We ran HSE06 on r2SCAN geometries on an O atom (bonded to 2 In and 1 Ga; 3.47 Å from the defect) at interstitial H (charge -1; as a hydroxyl; nearest metals In at 2.5 Å, In at 2.6 Å, Ga at 2.6 Å, In at 2.6 Å and In at 2.8 Å) in amorphous oxide with a metal composition of In:Ga:Zn = 3:2:1 (remark: such values missed their lab check; a learned potential made the glass; it may ionize in a larger cell; metals trap two of the electrons, and in HSE06 such forms are almost never as stable as charge +1; the sign means little, as η is near 1) and found that its quadrupole coupling C_Q of ¹⁷O is 5.03 MHz.

When interstitial hydrogen in AlGaSb$_2$ (No. 115) (ordered structure, atoms exchanged with the bulk elements) is calculated with HSE06 hybrid DFT (remark: a lower state may be missing; not checked against measurements), the formation energy with Fermi level in mid gap is 1.24 eV, the most stable charge with Fermi level in mid gap is -1 e, the formation energy with Fermi level at valence band top (charge +1) is 0.79 eV and the formation energy with Fermi level at valence band top (charge -1) is 1.79 eV.

We ran LDA on PBEsol geometries on random substitution of aluminum by ruthenium in ruthenium aluminide (No. 221) (starting from ferromagnetic order, with defects on 12% of aluminum positions, or 6.1 out of 100 sites in the crystal) and found that its density of states at the Fermi level is 0.80 states/(eV atom).

When Rh(111) slab, initially bare, with S surface coverage of 16.1 atoms per square nanometre (surface unit cell of 0.75 nm²) is calculated with RPBE//r2SCAN+rVV10 (remark: a rebuilt layer, which a real surface needn't reach; r2SCAN+rVV10 missed its lab check on level shifts; r2SCAN+rVV10's magnetism here may be an artefact), the work function is 4.95 eV and the change in work function from the unmodified surface is -0.04 eV.

We ran r2SCAN on r2SCAN+rVV10 geometries on the reaction Sn-O + HBr → Sn-Br + H-O of one molecule with one Sn-O bond in non-crystalline SnO$_2$ (at one Sn–O–Sn linkage of 125°, 1.98 Å breaking bond selected for a low-energy final state, target Sn bonded to 6 O, leaving O to 2 Sn) (remark: the same calculation in r2SCAN+rVV10 missed its lab check on reaction energies; a learned potential made the glass; other bonds change too; the search is unsure in glasses with a metal; the molecule falls apart with no barrier; includes a lasting rearrangement of the glass) and found that its reaction energy (from the free gas and the empty glass, negative if favourable) is 0.43 eV.

When a vacuum-separated ZrO$_2$ (111) slab containing 6 cation planes and constructed from the non-centrosymmetric orthorhombic structure (space group Pca2_1) (P ∥ c, 1 OH⁻ (positive face) and 1 H⁺ (negative face) per 46 Å² cell, with 2 Gd in place of Zr and 1 missing O, dopants in the +P face's outermost cation layer) is calculated with one-shot HSE06 on r2SCAN+rVV10 orbitals and geometries (remark: not checked against measurements; includes a lasting rearrangement of the host; sensitive to the arrangement of H; the k-mesh can miss a band edge; 4f levels left out), the ionisation energy (polarization's positive face) is 6.70 eV, the ionisation energy (polarization's negative face) is 7.06 eV, the electron affinity (polarization's positive face) is 1.19 eV, the electron affinity (polarization's negative face) is 1.55 eV and the theoretical band gap (counting any surface states) is 5.51 eV.

We ran r2SCAN on HSE06 geometries on palladium at the gallium position in gallium nitride (charge -1, spin 1, about Cs symmetry, nucleus: N with 3 Ga at 1.91 Å and 1 Pd at 2.14 Å, 2.14 Å from the atom with the most spin) and found that its quadrupole coupling eQVzz/h of ¹⁴N is 0.32 MHz and its net spin on the atom (in its Voronoi cell) is 0.220 electrons.

We ran HSE06 ΔSCF on r2SCAN+rVV10 geometries on an N atom (in C10H24N3W; bonded to 2 C and W) of the adsorbed product of the step O-H* + W(NtBu)2(NMe2)2 → O-W(NtBu)2(NMe2)* + HNMe2 on hydroxylated α-Al$_2$O$_3$(0001) slab carrying 15.3 bridging OH groups per square nanometer of surface (coverage = 0.73/nm2) (remark: not checked against measurements; the product may have lower forms) and found that its core-level N 1s binding-energy shift (relative to N bonded to 2 C and W in gaseous W(NtBu)2(NMe2)2) is -1.73 eV.

We ran rev-vdW-DF2 on the surface reaction Mo(PF$_3$)$_6$(ads) → Mo(PF$_3$)$_5$(ads) + PF$_3$(ads) on Mo(110) at an initial PF$_3$ coverage of 1.7 nm⁻² (1.75 nm² surface supercell) (remark: this method missed its lab check on clean surfaces' barriers; a lower path, on which other bonds change too, may exist; only an estimate, as no saddle converged) and found that its activation barrier from the adsorbed reactant is 1.31 eV and its energy of the transition state relative to the gas-phase reactant is 0.70 eV.

When gallium at the aluminum position next to carbon at the nitrogen position in aluminum nitride (charge 0, spin 1/2, about C1 symmetry, nucleus: Al with 3 N at 1.87 to 1.89 Å and 1 C at 2.04 Å, 2.04 Å from the atom with the most spin) is calculated with r2SCAN on HSE06 geometries (remark: the isotropic part lacks core polarization), the isotropic ²⁷Al hyperfine coupling a is 53.6 MHz and the axial ²⁷Al hyperfine coupling b (A∥ = a + 2b) is 17.7 MHz.

When an α-In2Se3-type monolayer of Ga2S2Se (S-Ga-S-Ga-Se from the bottom) (the polar form is the one with its fourfold metal below, uniform polarization reversal at fixed lattice, starting with the fourfold metal below and sixfold above, s is the path length over all atoms) is calculated with r2SCAN+rVV10 (remark: not checked against measurements), the electrostatic potential step at s = 4.28 Å (vacuum above minus below) is 1.71 V.

We ran HSE06 ΔSCF on r2SCAN geometries on a Zn atom (neighbours O at 1.93, 1.94 and 2.01 Å; H at 1.68 Å; nearest metal Zn at 3.03 Å; 1.68 Å from the defect) at an O vacancy holding one H (charge +1; as H on metal; the missing O was bonded to 2 In and 2 Zn; nearest metals Zn at 1.9 Å, Zn at 1.9 Å, In at 2.1 Å, In at 2.5 Å and Zn at 3.7 Å) in amorphous oxide with a metal composition of In:Ga:Zn = 3:1:1 (remark: not checked against measurements; a learned potential made the glass; without the cell's charged background, about 0.2 eV higher per unit of positive charge) and found that its core-level Zn 2p binding-energy shift (relative to its element's mean in the defect-free film) is 0.17 eV.

When vanadium at the yttrium position in C-type yttrium oxide (Y site surrounded by 6 O atoms averaging 2.28 Å away, m$_{tot}$(q = 0) = 2 μB, m$_{tot}$(q = -1) = 3 μB) is calculated with DD-r2SCAN (remark: the host also self-traps holes; such barriers missed their lab check, and real ones can be far lower), the classical capture barrier from the configuration-coordinate curves (hole capture at charge -1) is 2.05 eV and the Marcus capture barrier (hole capture at charge -1) is 1.98 eV.

We ran BEEF-vdW on rev-vdW-DF2 geometries on an ordered monolayer of the alkene C12H7F17 (Si-H* + R-CH=CH2 → Si-CH2CH2R*, R = 1H,1H,2H,2H-perfluorodecyl) on Si(110):H (1 H per topmost Si) (3.19 molecules per square nanometre, with 2 in the computational cell) (remark: not checked against measurements) and found that its reaction energy per molecule (from the uncoated surface and the gas, negative if favourable) is -2.01 eV.

We ran r2SCAN on HSE06 geometries on Zr on Hf's site in HfO2 (Pca21) (charge -1, spin 1/2, about C1 symmetry, nucleus: Zr with 7 O at 2.10 to 2.29 Å, part of the defect and with the most spin) (remark: hardly checked against measurements for such a metal; much of the isotropic part may be the PAW potential's error; the isotropic part is numerically unsure by about 3 MHz; the electron may be partly the host's own; the orbital term is left out, and may be large; the isotropic part lacks core polarization; in a test radical the isotropic part was over 25% off the all-electron value) and found that its isotropic ⁹¹Zr hyperfine coupling a is 63.2 MHz.

We ran HSE06 on r2SCAN geometries on an Ni atom dissolved interstitially in amorphous SnO$_2$ (defect charge +3, ensemble average over cells) (remark: not checked against measurements; a learned potential made the glass; a saddle is unconfirmed; a lower path may be missing) and found that its barrier to migrate 10 Å from its lowest site is 3.09 eV.

When an O atom (neighbours Zn at 1.89 Å (which has 4 O), Zn at 1.98 Å (4 O), In at 2.04 Å (5 O)) in amorphous oxide with a metal composition of In:Ga:Zn = 1:3:2 (melt-quench model no. 8, without defects, 1 eV smearing, energy calibration from the experimental ZnO peak position) is calculated with LAK with a full core hole on r2SCAN geometries (remark: such values missed their lab check; a learned potential made the glass), the onset of the O K-edge absorption (where the cross-section reaches 0.25 Mb) is 531.13 eV, the centroid of the O K-edge absorption (over 528 to 548 eV) is 538.47 eV, the peak energy of the O K-edge absorption (1st of 3 peaks) is 533.2 eV, the peak energy of the O K-edge absorption (2nd of 3 peaks) is 537.2 eV and the peak energy of the O K-edge absorption (3rd of 3 peaks) is 540.5 eV.

When rutile GeO2 (P42/mnm) with Cl on 2.08% of the O sites (1.5×10²¹ cm⁻³) (periodic array of neutral dopants, at the undoped r2SCAN lattice, no spin-orbit coupling) is calculated with TASK on r2SCAN geometries (remark: not checked against measurements), the Fermi level above the conduction band edge (undoped host with as many electrons in rigid bands) is 1.215 eV and the density of states at the Fermi level (undoped host with as many electrons in rigid bands) is 2.4e+21 per eV per cm³.

We ran optB88-vdW//rev-vdW-DF2 on the reaction [CoCl2]2(g) + 8 SiHCl3(g) → Co2Si(s) + 7 SiCl4(g) + 4 H2(g) (remark: this method missed its lab check, putting depositions too far uphill) and found that its electronic reaction energy is -5.21 eV, its reaction free energy with each gas at 1 bar (200 °C) is -5.34 eV, its reaction free energy with each gas at 1 bar (300 °C) is -5.33 eV and its reaction free energy with each gas at 1 bar (400 °C) is -5.33 eV.

When a near-interface V_Al in a pseudomorphic Al$_{0.25}$Ga$_{0.75}$N/GaN(0001) heterostructure (interface 2: N-polar GaN(000$\bar{1}$) in contact with Al$_{0.25}$Ga$_{0.75}$N, site 3.5 Å into Al$_{0.25}$Ga$_{0.75}$N with 4 N neighbours) is calculated with HISS (remark: one site in one model; shallow levels aren't counted; the defect moves or rebonds away from this site; a broken-symmetry spin state), the stable charge with the Fermi level at the VBM of GaN is 4 e and the stable charge with the Fermi level at the CBM of GaN is -3 e.

When the reaction Hf* + 4 F* + 4 Si(CH3)3(OCH3)(g) → Hf(OCH3)4(g) + 4 SiF(CH3)3(g) at the added Hf atom (originally bonded to 6 F) on HfF4(100) with one added HfF4 unit (1.52 nm² cell) is calculated with HSE06-D3(BJ)//r2SCAN+rVV10 (remark: r2SCAN+rVV10 missed its lab check on which materials etch), the overall reaction energy per atom removed is 1.36 eV.

When oxygen at the nitrogen position next to carbon at the boron position in c-boron nitride (S = 1/2 center, net charge +1, symmetry ~C3v) is calculated with r2SCAN on HSE06 geometries, the net spin on all the B atoms is 0.15 electrons, the net spin on all the C atoms is 0.69 electrons, the net spin on all the N atoms is 0.07 electrons and the net spin on all the O atoms is 0.08 electrons.

We ran RPBE on r2SCAN+rVV10 geometries on an MFM capacitor at V = 0 (film: Pca21 ZrO$_2$ (001), both electrodes: Mo (110)) (8 cation planes thick, bcc Mo strained to fit the film, abrupt single-domain model, polarization counted from cubic fluorite, with 1/2 H added for each outermost cation at its top interface, polarized toward the top interface) (remark: not checked against measurements; includes any change in the interface's reconstruction) and found that its energy change from the stoichiometric interface (relative to H2 at 0 K, uncorrected) is -0.38 eV per H added.

When a Ga atom (bonded to 3 O and 1 H; to 4 O without the defect; 1.71 Å from the defect) at an O vacancy holding two H (charge +2; as one H on metal and a hydroxyl; the missing O was bonded to 3 Ga; nearest metals Ga at 1.9 Å, Ga at 1.9 Å, Ga at 3.1 Å, Ga at 3.8 Å and Ga at 3.9 Å) in amorphous In-Ga oxide (In:Ga = 1:5) is calculated with LAK on r2SCAN geometries (remark: such values missed their lab check; a learned potential made the glass), the quadrupole coupling C_Q of ⁷¹Ga is -21.1 MHz.

We ran HSE06+D3(BJ) on (V_O + N) near the interface of monolayer WS$_2$ with an overlying amorphous HfO$_2$ film (1.1 Å from interface 1 on the amorphous HfO$_2$ side) (remark: one site in one model) and found that its net spin moment (charge state -1) is 0.00 μB, its length of the N atom's shortest bond, to Hf (charge state -1) is 1.978 Å and its intrinsic atomic orbital (IAO) charge of the N atom (charge state -1) is -0.92 e.

When the gas-phase dissociative ionization e⁻ + Cu(Me-amd)2 → Cu(Me-amd)⁺ + Me-amd + 2 e⁻ (Me-amd: N,N'-dimethylacetamidinato) is calculated with B2GP-PLYP-D3(BJ)//ωB97X-D3(BJ) (remark: not checked against measurements), the thermochemical threshold energy at 0 K is 9.37 eV.

We ran LAK on r2SCAN geometries on GaAlAs$_2$ (P-4m2) with a substitutional C concentration of 3.4×10²⁰/cm³ (3.12% of Al lattice sites) (chemically ordered alloy, periodic neutral impurities, r2SCAN lattice of the undoped host, spin-orbit coupling neglected) (remark: not checked against measurements) and found that its theoretical change in the band gap on doping (between the host-like band edges) is -0.050 eV.

We ran r2SCAN+rVV10 on one N atom on suspended graphene with a hexavacancy whose 6 rim carbons are each passivated by one H (as landed) and found that its harmonic wavenumber of the guest with the sheet held still (highest mode) is 975 cm-1, its harmonic wavenumber of the guest with the sheet held still (2nd highest mode) is 718 cm-1 and its harmonic wavenumber of the guest with the sheet held still (3rd highest mode) is 360 cm-1.

We ran r2SCAN meta-GGA on Ga at an Ti site in a-Ru$_{50}$Ti$_{50}$ (averaged over sites) (remark: a learned potential made the glass) and found that its Bader charge of Ga is -0.03 e, its Bader volume of Ga is 13.9 Å³, its magnetic moment of Ga is 0 μB and its distance from Ga to its nearest atom is 2.56 Å.

We ran r2SCAN meta-GGA on an O atom (bonded to 2 In and 1 Ga at 1.86 to 2.07 Å) in amorphous In-Ga oxide (In:Ga = 2:1) (defect-free, quenched sample 3) (remark: such values missed their lab check; a learned potential made the glass) and found that its quadrupole coupling C_Q of ¹⁷O is 5.25 MHz and its field-gradient asymmetry η is 0.24.

We ran RPBE ΔSCF on r2SCAN+rVV10 geometries on a surface Ru atom (bonded to 2 H and 9 Ru; level with the adsorbate-free surface's top heavy atom; one of 3 alike) beside reacted Hf(NEtMe)4 (turned into C12H33HfN4 (with H from the slab, with no bond to the surface)) on Ru(0001), with a full layer of H in fcc hollows (coverage 0.63 per nm²) (remark: its lab check passed, but had no case like this; other products may be lower) and found that its core-level Ru 3d5/2 binding energy (from the Fermi level, calibrated to one measured line) is 279.73 eV and its core-level Ru 3d5/2 binding-energy shift (relative to the substrate's own line) is -0.26 eV.

When nickel at the lanthanum position in hexagonal lanthanum oxide (net magnetization 3 μB (q = 0), 2 μB (q = -1)) is calculated with DD-r2SCAN + one-dimensional multiphonon theory with HSE06 coupling (remark: the host also self-traps holes; from an extrapolated curve; other routes probably dominate; depends on where the coupling is taken; such values missed their lab check badly, and real capture can be far faster), the direct multiphonon capture cross-section at 300 K (hole capture at charge -1) is 7.4e-16 cm².